Mg6RhAg2 in P-3m1 was studied in DFT (r2SCAN), where its V/N equals 18.3 Å³/atom. Within DFT (r2SCAN), Mg6Ni7Al16 in Fm-3m is found to have a Ni 3d PDOS at E_F (states/eV/Ni atom) of 0.19 and an Al 3p PDOS at E_F (states/eV/Al atom) of 0.24.